DFT results

Q: What does r2SCAN with HSE06 band edges give for Zn on Zr's site in HfZrO4 in Cmmm (in the growth that favours it most, with chemical potentials relative to the elements of -2.18 eV for Zn and -9.04 eV for Zr) (remark: the host itself is unstable; the chemical potentials are unsure; not checked against measurements)?
A: The formation energy with Fermi level at valence band top (charge +3) is 1.64 eV, the formation energy with Fermi level at valence band top (charge +2) is 2.35 eV, the formation energy with Fermi level at valence band top (charge +1) is 3.31 eV, the formation energy with Fermi level at valence band top (charge 0) is 4.25 eV, the formation energy with Fermi level at valence band top (charge -2) is 5.54 eV and the formation energy with Fermi level in mid gap is 0.24 eV.

Task: estimate the r2SCAN with HSE06 band edges result for indium incorporated on the silicon sublattice in Si2ON2 in Cmc2_1 (growth conditions chosen to minimise the dopant's formation energy, chemical potentials of 0 eV (In) and -1.69 eV (Si) referenced to the elements) (remark: not converged with the cell's size; not checked against measurements).
Answer: formation energy with Fermi level at valence band top (charge -1) 5.99 eV, formation energy with Fermi level at valence band top (charge -2) 12.47 eV and formation energy with Fermi level in mid gap 2.69 eV

Task: estimate the r2SCAN+rVV10 with HSE06 band edges result for cobalt incorporated on the gallium sublattice in GaSb-I (growth conditions chosen to minimise the dopant's formation energy, chemical potentials of -0.16 eV (Co) and -0.26 eV (Ga) referenced to the elements) (remark: an unsure finite-size correction; not checked against measurements).
Answer: formation energy with Fermi level at valence band top (charge 0) 1.49 eV, formation energy with Fermi level at valence band top (charge -1) 1.60 eV, formation energy with Fermi level at valence band top (charge -2) 2.55 eV, formation energy with Fermi level at valence band top (charge -3) 4.26 eV and formation energy with Fermi level in mid gap 1.16 eV

Task: estimate the r2SCAN with HSE06 band edges result for niobium incorporated on the bismuth sublattice in Aurivillius-phase SrBi2Ta2O9 in Cmc2_1 (growth conditions chosen to minimise the dopant's formation energy, chemical potentials of -4.82 eV (Nb) and 0 eV (Bi) referenced to the elements) (remark: not checked against measurements).
Answer: formation energy with Fermi level at valence band top (charge +2) -3.55 eV and formation energy with Fermi level in mid gap 0.21 eV

Task: estimate the r2SCAN with HSE06 band edges result for potassium incorporated on the tantalum sublattice in B-Ta2O5 (growth conditions chosen to minimise the dopant's formation energy, chemical potentials of -3.67 eV (K) and -8.07 eV (Ta) referenced to the elements) (remark: not converged with the cell's size; not checked against measurements).
Answer: formation energy with Fermi level at valence band top (charge +4) 2.71 eV, formation energy with Fermi level at valence band top (charge +3) 4.18 eV, formation energy with Fermi level at valence band top (charge +1) 5.43 eV, formation energy with Fermi level at valence band top (charge 0) 7.15 eV, formation energy with Fermi level at valence band top (charge -1) 8.55 eV and formation energy with Fermi level at valence band top (charge -3) 13.58 eV

Q: What does r2SCAN with HSE06 band edges give for B on N's site in wurtzite InN in P63mc (with chemical potentials relative to the elements of -2.55 eV for B and -0.2 eV for N) (remark: an unsure finite-size correction; not checked against measurements)?
A: The formation energy with Fermi level at valence band top (charge +2) is 2.88 eV and the formation energy with Fermi level in mid gap is 3.55 eV.

Q: What does r2SCAN with HSE06 band edges give for Ti on Ga's site in zinc-blende GaAs in F-43m (in the growth that favours it most, with chemical potentials relative to the elements of -2.13 eV for Ti and -0.9 eV for Ga) (remark: not checked against measurements)?
A: The formation energy with Fermi level at valence band top (charge +1) is 1.16 eV, the formation energy with Fermi level at valence band top (charge 0) is 1.72 eV, the formation energy with Fermi level at valence band top (charge -1) is 2.90 eV and the formation energy with Fermi level in mid gap is 1.72 eV.

Q: What does r2SCAN with HSE06 band edges + a hydrogenic model with r2SCAN's band mass give for Ta on In's site in bixbyite In2O3 in Ia-3 (on the 24d site with 6 O neighbours at a mean 2.19 Å, in the growth that favours it most, with chemical potentials relative to the elements of -3.48 eV for Ta and -0.02 eV for In) (remark: not checked against measurements)?
A: The formation energy with Fermi level at valence band top (charge +1) is -2.99 eV and the formation energy with Fermi level at valence band top (charge 0) is -0.41 eV.

Task: estimate the HSE06 hybrid DFT result for Ru on Hf's site in monoclinic HfO2 in P21/c (with the pure elements as reservoirs) (remark: a hybrid suits this metal reservoir poorly; not checked against measurements).
Answer: formation energy with Fermi level at valence band top (charge -2) 15.74 eV and formation energy with Fermi level at valence band top (charge -4) 26.17 eV

Q: What does HSE06 hybrid DFT give for Pt on Ga's site in ZnInGaO4 in R3m (with the pure elements as reservoirs) (remark: not converged with the cell's size; a hybrid suits this metal reservoir poorly; not checked against measurements)?
A: The formation energy with Fermi level at valence band top (charge +2) is 4.55 eV.

Q: What does r2SCAN with HSE06 band edges + a polaron self-interaction correction give for a ruthenium interstitial defect in rutile TiO2 in P4_2/mnm (dopant-favourable growth limit, μ_Ru − μ_Ru(elemental) = 0 eV) (remark: a lower state may be missing; not checked against measurements)?
A: The formation energy with Fermi level at valence band top (charge +1) is 0.31 eV.

Task: estimate the r2SCAN with HSE06 band edges result for a molybdenum interstitial defect in zinc blende CdS (dopant-favourable growth limit, μ_Mo − μ_Mo(elemental) = 0 eV) (remark: a lower state may be missing; not checked against measurements).
Answer: formation energy with Fermi level at valence band top (charge +2) 0.71 eV and formation energy with Fermi level at valence band top (charge +1) 2.16 eV

Q: What does r2SCAN+rVV10 with HSE06 band edges give for a chlorine interstitial defect in α-GeTe (dopant-favourable growth limit, μ_Cl − μ_Cl(elemental) = -1.42 eV) (remark: a lower state may be missing; not checked against measurements)?
A: The formation energy with Fermi level at valence band top (charge +1) is 2.25 eV.

Q: What does r2SCAN with HSE06 band edges give for a zinc interstitial defect in rutile MgF2 (dopant-favourable growth limit, μ_Zn − μ_Zn(elemental) = 0 eV) (remark: a lower state may be missing; not checked against measurements)?
A: The formation energy with Fermi level at valence band top (charge +1) is -0.73 eV and the formation energy with Fermi level at valence band top (charge 0) is 5.62 eV.

Task: estimate the r2SCAN with HSE06 band edges result for Sr on Si's site in 3C-SiC in F-43m (in the growth that favours it most, with chemical potentials relative to the elements of -0.48 eV for Sr and -0.58 eV for Si) (remark: not converged with the cell's size; not checked against measurements).
Answer: formation energy with Fermi level at valence band top (charge +2) 5.91 eV, formation energy with Fermi level at valence band top (charge +1) 6.56 eV, formation energy with Fermi level at valence band top (charge 0) 7.71 eV, formation energy with Fermi level at valence band top (charge -1) 9.41 eV, formation energy with Fermi level at valence band top (charge -2) 11.65 eV and formation energy with Fermi level in mid gap 7.68 eV

Task: estimate the r2SCAN with HSE06 band edges result for aluminum incorporated on the titanium sublattice in tetragonal BaTiO3 (growth conditions chosen to minimise the dopant's formation energy, chemical potentials of -7.01 eV (Al) and -8.88 eV (Ti) referenced to the elements) (remark: the perfect host is probably unstable at 0 K; not checked against measurements).
Answer: formation energy with Fermi level at valence band top (charge +1) 1.15 eV, formation energy with Fermi level at valence band top (charge -1) 2.21 eV and formation energy with Fermi level in mid gap 0.55 eV

Q: What does r2SCAN+rVV10 with HSE06 band edges + a polaron self-interaction correction give for a fluorine interstitial defect in h-BN (dopant-favourable growth limit, μ_F − μ_F(elemental) = -3.43 eV) (remark: a lower state may be missing; not checked against measurements)?
A: The formation energy with Fermi level at valence band top (charge 0) is 3.14 eV.

Task: estimate the r2SCAN with HSE06 band edges result for rhenium incorporated on the silicon sublattice in alpha-Si3N4 in P31c (6c Wyckoff site, 4-fold coordinated by nitrogen at 1.74 Å on average, optimal growth conditions for incorporation, rhenium and silicon chemical potentials of 0 and -1.6 eV relative to the pure elements) (remark: not checked against measurements).
Answer: formation energy with Fermi level at valence band top (charge +2) 0.90 eV, formation energy with Fermi level at valence band top (charge +1) 1.63 eV, formation energy with Fermi level at valence band top (charge 0) 4.25 eV, formation energy with Fermi level at valence band top (charge -1) 7.96 eV, formation energy with Fermi level at valence band top (charge -2) 13.62 eV and formation energy with Fermi level in mid gap 4.25 eV

Task: estimate the r2SCAN with HSE06 band edges result for a substitutional tungsten dopant in C in Fd-3m (growth conditions chosen to minimise the dopant's formation energy, chemical potentials of -0.46 eV (W) and 0.12 eV (C) referenced to the elements) (remark: not converged with the cell's size; an unsure finite-size correction; not checked against measurements).
Answer: formation energy with Fermi level at valence band top (charge +2) 12.23 eV

Q: What does r2SCAN with HSE06 band edges give for sulfur incorporated on the nitrogen sublattice in ordered In0.125Al0.875N in Cm (ordered alloy, Wyckoff position 2a, neighbors: 4 Al, mean distance 1.94 Å, element-referenced chemical potentials S: -1.41 eV, N: -0.2 eV) (remark: not converged with the cell's size; not checked against measurements)?
A: The formation energy with Fermi level at valence band top (charge +1) is -0.24 eV, the formation energy with Fermi level at valence band top (charge -1) is 9.48 eV and the formation energy with Fermi level in mid gap is 2.03 eV.

Task: estimate the r2SCAN with HSE06 band edges result for interstitial Cr in Ta3N5 in Cmcm (with chemical potentials relative to the elements of -0.73 eV for Cr) (remark: a lower state may be missing; an unsure finite-size correction; not checked against measurements).
Answer: formation energy with Fermi level at valence band top (charge +6) -4.75 eV and formation energy with Fermi level at valence band top (charge +5) -4.17 eV

Q: What does r2SCAN+rVV10 with HSE06 band edges + a hydrogenic model with r2SCAN's band mass give for Sb on Se's site in 2H-WSe2 in P63/mmc (in the growth that favours it most, with chemical potentials relative to the elements of 0 eV for Sb and -0.92 eV for Se) (remark: not checked against measurements)?
A: The formation energy with Fermi level at valence band top (charge 0) is 1.62 eV.

Q: What does r2SCAN with HSE06 band edges give for As on Be's site in wurtzite BeO in P63mc (in the growth that favours it most, with chemical potentials relative to the elements of 0 eV for As and -3.85 eV for Be) (remark: not converged with the cell's size; an unsure finite-size correction; not checked against measurements)?
A: The formation energy with Fermi level at valence band top (charge -4) is 36.60 eV.

Task: estimate the r2SCAN with HSE06 band edges result for ruthenium incorporated on the gallium sublattice in wurtzite GaN in P6_3mc (growth conditions chosen to minimise the dopant's formation energy, chemical potentials of -0.79 eV (Ru) and -0.27 eV (Ga) referenced to the elements) (remark: not checked against measurements).
Answer: formation energy with Fermi level at valence band top (charge +2) 2.02 eV, formation energy with Fermi level at valence band top (charge +1) 2.73 eV, formation energy with Fermi level at valence band top (charge -1) 8.42 eV, formation energy with Fermi level at valence band top (charge -2) 12.26 eV and formation energy with Fermi level in mid gap 4.34 eV

Q: What does r2SCAN with HSE06 band edges give for hafnium incorporated on the aluminum sublattice in CuAu-ordered Ga0.5Al0.5As in P-4m2 (atomically ordered alloy, growth limit most favourable to defect formation, hafnium and aluminum chemical potentials of -2.08 and -1.03 eV, respectively, measured from the elements) (remark: not converged with the cell's size; not checked against measurements)?
A: The formation energy with Fermi level at valence band top (charge -1) is 4.49 eV.

Q: What does r2SCAN+rVV10 with HSE06 band edges give for a copper interstitial defect in As2Se3 in C2/m (dopant-favourable growth limit, μ_Cu − μ_Cu(elemental) = -0.25 eV) (remark: a lower state may be missing; not checked against measurements)?
A: The formation energy with Fermi level at valence band top (charge +3) is 0.39 eV, the formation energy with Fermi level at valence band top (charge +1) is 0.09 eV, the formation energy with Fermi level at valence band top (charge 0) is 1.09 eV, the formation energy with Fermi level at valence band top (charge -1) is 1.65 eV and the formation energy with Fermi level in mid gap is 0.62 eV.

Q: What does r2SCAN with HSE06 band edges give for gallium incorporated on the aluminum sublattice in 2H-AlN (growth conditions chosen to minimise the dopant's formation energy, chemical potentials of -0.27 eV (Ga) and -2.23 eV (Al) referenced to the elements) (remark: not checked against measurements)?
A: The formation energy with Fermi level at valence band top (charge 0) is 0.04 eV, the formation energy with Fermi level at valence band top (charge -2) is 12.04 eV and the formation energy with Fermi level in mid gap is 0.04 eV.

Task: estimate the HSE06 hybrid DFT result for Ga on Y's site in YAG (Y3Al5O12) in Ia-3d (with the pure elements as reservoirs) (remark: a hybrid suits this metal reservoir poorly; not checked against measurements).
Answer: formation energy with Fermi level at valence band top (charge -2) 16.45 eV

Q: What does HSE06 hybrid DFT give for carbon incorporated on the aluminum sublattice in rhombohedral AlF3 (μ_i = μ_i(pure element) for every species) (remark: not checked against measurements)?
A: The formation energy with Fermi level at valence band top (charge -3) is 37.85 eV.

Q: What does r2SCAN with HSE06 band edges give for an arsenic interstitial defect in ordered Ge0.25Si0.75 in P-4m2 (ordered alloy, under the most favorable growth conditions for the defect, Δμ_As = -0.24 eV relative to the elemental phase) (remark: a lower state may be missing; not checked against measurements)?
A: The formation energy with Fermi level at valence band top (charge +1) is 3.62 eV, the formation energy with Fermi level at valence band top (charge 0) is 4.07 eV, the formation energy with Fermi level at valence band top (charge -1) is 4.67 eV and the formation energy with Fermi level in mid gap is 4.07 eV.

Task: estimate the HSE06 hybrid DFT result for As on O's site in alpha-quartz GeO2 in P3121 (with the pure elements as reservoirs) (remark: an unsure finite-size correction; not checked against measurements).
Answer: formation energy with Fermi level at valence band top (charge +5) -5.52 eV

Q: What does r2SCAN+rVV10 with HSE06 band edges give for nitrogen incorporated on the selenium sublattice in cristobalite-like GeSe2 in I-42d (growth conditions chosen to minimise the dopant's formation energy, chemical potentials of -1.03 eV (N) and -0.42 eV (Se) referenced to the elements) (remark: not checked against measurements)?
A: The formation energy with Fermi level at valence band top (charge +1) is 3.17 eV, the formation energy with Fermi level at valence band top (charge -1) is 3.63 eV and the formation energy with Fermi level in mid gap is 2.44 eV.